Crystal; Symmetry; Case; measured; Method; Remark; Result
orthorhombic SiTe2; #72; -; -; r2SCAN; -; mean atomic volume 37.6 Å^3/atom
monoclinic HfNb2S9; #11; -; -; r2SCAN; -; "hyperbolic window width ΔE 1.33 eV; metric chroma (C*) 8; L* 68; a* 1; CIELAB b* 8; minimum principal-axis plasma energy ħω_p,min 0.68 eV"
NiAs-type ScTe; -; -; -; r2SCAN; -; magnetic moment per atom 0.00 μB per atom
tetragonal TcGe2; #139; -; -; PBEsol; -; "G 94 GPa; elastic modulus 240 GPa"
Be2TeSe; P-4m2; temperature: 300; -; r2SCAN; -; "r2SCAN Boltzmann-transport lattice thermal conductivity κ_l along the best-conducting direction at 300 K 48.32 W/(m·K); isotope-pure κ_ph at T = 300 K, averaged over directions (BTE, r2SCAN) 64.02 W/(m·K); four-phonon (4ph) share of scattering among the phonons responsible for heat transport at 300 K from the Peierls–Boltzmann equation in r2SCAN 6.0 %; κ-weighted median phonon MFP (r2SCAN, BTE, 300 K) 117.3 nm; lattice contribution to the thermal conductivity along a at 300 K (Boltzmann transport, r2SCAN functional) 48.32 W/(m·K); κ_ph(300 K) parallel to b from the Peierls–Boltzmann equation at the r²SCAN level 48.32 W/(m·K)"
Na3YSi6O15; C2/m; -; -; r2SCAN; -; ion-clamped dielectric constant (r²SCAN) 2.42
rhombohedral V2CH; #166; -; -; phonons alone in r²SCAN, at 300 K; -; r2SCAN electron mean free path at 300 K 5.4 nm
HgTe5; P3221; -; -; r2SCAN; -; "theoretical density 6.60 g/cm3; ΔE vs. competing phases 20 meV per atom; atomization energy per atom 2.02 eV per atom"
rhombohedral ordered CdTe0.8S0.2; #160; (11-20) face; -; r²SCAN+rVV10; -; VBM depth below vacuum 5.61 eV
Y3Sc2Al3O12 garnet; -; -; -; r2SCAN; -; magnetic moment per atom 0.00 μB per atom
HgZn3; Pnma; -; -; r2SCAN; -; mean atomic volume 17.3 Å^3/atom
trigonal GaCrF6; #149; -; -; r²SCAN+U; the magnetic order is undecided; "maximum local magnetic moment 2.42 μ_B; magnetization 0.40 T; energy gain of the FM state over the most stable alternative spin configuration 0.1 meV per magnetic atom"
orthorhombic ZnGeAs2; #33; -; ZnGeAs2 (I-42d): formation enthalpy -73.2 kJ/mol; HSE06; -; enthalpy of formation -0.21 eV per atom
orthorhombic CdGeTe2; #62; -; -; r²SCAN+rVV10 with independent particles and HSE06's gap, where absorption reaches 1 per μm; by direct transitions alone, 0.18 eV above the indirect gap; photon energy at which the absorption coefficient reaches 1 μm⁻¹ 1.99 eV
tetragonal Rb2Sn4TeI8; #87; -; -; HSEsol; -; enthalpy of formation -0.76 eV per atom
tetragonal Li2Ba3Te2F4; #139; -; -; r2SCAN; -; mean atomic volume 23.4 Å^3/atom